compound & space group & system & theory & remark & result \\
\hline
monoclinic hafnium(IV) oxide & - & Mo_i, spin-polarized, total moment 1 μB at charge state +5 and 2 μB at charge state +4 & r2SCAN & the spin is unsure; an unsure charge correction & configuration coordinate displacement ΔQ for the +5/+4 transition 1.98 amu^½ Å; largest atom displacement on changing charge state, +5/+4 0.10 angstrom \\
beta-Si3N4 & P63/m & Al on Si's site, net spin 1 μB at charge 0 and 0 μB at charge -1 & HSE06 & - & configuration coordinate displacement ΔQ for the 0/-1 transition 1.10 amu^½ Å; largest atom displacement on changing charge state, 0/-1 0.11 angstrom \\